Calculated properties

* reaction RuCp2* → Ru(cyclo[CCHCHCHCH])(Cp)* + H* on Ru(0001) precovered with 7.5 CO per nm², 1.59 nm² of surface per periodic cell: optB88-vdW//rev-vdW-DF2 (remark: the same calculation in rev-vdW-DF2 missed its lab check on clean surfaces' barriers) reaction barrier measured from the adsorbed reactant 0.48 eV, ΔE$_{a}$,app (covered − clean), with gas-phase reference states -0.18 eV